| Formula | Space group | Method | Remark | Relative energy E_rel (reference: P-62c structure) [meV atom⁻¹] |
|---|---|---|---|---|
| Mg2Ga | Pnma | r2SCAN+rVV10 | doubtful: it includes the strain energy of another functional's geometry | 6.73 |